A Sn atom (in Cl2Sn; bonded to 2 Cl, and to 2 O of the surface) of the adsorbed product of the step O-H* + O-SnCl3* → (O)2SnCl2* + HCl (earlier: SnCl4 binds at O-H and loses Cl as HCl) on amorphous SiO2 with a surface OH density of 4.1 nm⁻² (0.69 nm⁻² coverage) was studied in PBEsol ΔSCF on r2SCAN+rVV10 geometries (remark: not checked against measurements; one small patch, and a learned potential made the glass; the surface is metastable, as it has a lower form; the product may have lower forms), where its Sn 3d5/2 binding energy shift relative to Sn bonded to 4 Cl in gas-phase SnCl4 equals -0.92 eV.

A Sn atom (in C3H9O3Sn; bonded to 3 O, and to 2 O of the surface) of the adsorbed product of the step O-H* + Sn(OMe)4 → O-Sn(OMe)3* + MeOH on hydroxylated wurtzite ZnO(0001) (5.6 bridging OH/nm²) (0.92 nm⁻² coverage) was studied in HSE06 ΔSCF on r2SCAN+rVV10 geometries (remark: not checked against measurements; the slab has an unscreened polarization field; the product may have lower forms), where its core-level Sn 3d5/2 binding-energy shift (relative to Sn bonded to 4 O in gaseous Sn(OMe)4) equals -3.17 eV.

A Sn atom (in C2H7OSn; bonded to O and 2 C, and to O of the surface) of the adsorbed product of the step O-SnMe3* + H2O → O-SnMe2(OH)* + CH4 (earlier: SnMe4 binds at O-H and loses Me as CH4) on amorphous InGaZnO4 with a surface OH density of 6.9 nm⁻² (0.86 nm⁻² coverage) was studied in PBEsol ΔSCF on r2SCAN+rVV10 geometries (remark: not checked against measurements; one small patch, and a learned potential made the glass; the surface is metastable, as it has a lower form; the product may have lower forms), where its core-level Sn 3d5/2 binding-energy shift (relative to Sn bonded to 4 C in gaseous SnMe4) equals 0.41 eV.